Simulation summary

At the r²SCAN level, MgBa2AsP (space group Cmc2_1, no. 36) shows a minimum matching area on 4H-SiC(0001) within 2% lattice mismatch of 74 Å² and an in-plane strain for the closest simple match to a 4H-SiC(0001) substrate of 23.5 %.
At the r²SCAN level, KHf2(PO4)3 (space group R-3c) shows a minimum matching area on 4H-SiC(0001) within 2% lattice mismatch of 205 Å².
At the r²SCAN level, Ta2Bi4O11 (space group P-1, no. 2) shows a minimum matching area on 4H-SiC(0001) within 2% lattice mismatch of 205 Å² and an in-plane strain for the closest simple match to a 4H-SiC(0001) substrate of 19.7 %.